With hybrid DFT (HSE06), we obtain for LaScTa₂O₈ in No. 5 (at the lattice parameters of LaLuTa₂O₈) a mean distance to the nearest neighbour of 1.974 Å and a mean distance from the Sc site to its 8 nearest neighbours of 2.373 Å.